With r²SCAN+U, we obtain for Mg2VO3 in P-3m1 an energy of a vacancy of O in a face of 5.97 eV.
With DFT-r2SCAN, we obtain for orthorhombic Tl2WO6 in Aea2, orthorhombic an energy of a vacancy of O in a face of -0.51 eV.